crystal  space group  case  method  remark  surface energy σ [J/m2]
monoclinic Mo3 W4(001)  C2/m, No. 12  film 15.6 angstroms in thickness  LDA (VWN)  doubtful: it includes the strain energy of another functional's geometry  4.14
orthorhombic Co2 S2 Sc7(010)  Imm2, No. 44  film 20.3 angstroms in thickness  DFT-r2SCAN  -  1.96